- SrAuGa3 [Cmcm]: r2SCAN modulus of rigidity 30.7 GPa, modulus of elasticity in tension 80.1 GPa, Poisson coefficient 0.31, crystal density 7.79 g/cc, bulk modulus (K) 68.3 GPa, universal anisotropy index (5G_V/G_R + K_V/K_R − 6) 0.61
- LaAuZn2Si [Imm2]: r2SCAN elastic stiffness constant C44 59.6 GPa, elastic stiffness constant C55 55.5 GPa, elastic stiffness constant C66 38.5 GPa